| formula | symmetry | method | unscreened plasma frequency [eV] | RMS Fermi velocity [×10⁵ m/s] | product of electrical resistivity ρ and carrier mean free path λ [×10⁻¹⁶ Ω m²] | lowest plasma frequency ωp [eV] | maximum plasma frequency [eV] | resistivity × MFP along the best axis [×10⁻¹⁶ Ω m²] |
|---|---|---|---|---|---|---|---|---|
| monoclinic SrCr5S8 | Cm | DFT-r2SCAN | 0.49 | 0.88 | 202 | 0.34 | 0.62 | 130 |
| orthorhombic V3MoRh2 | Cmmm | DFT-r2SCAN | 3.31 | 2.23 | 12.1 | 3.22 | 3.48 | 11.1 |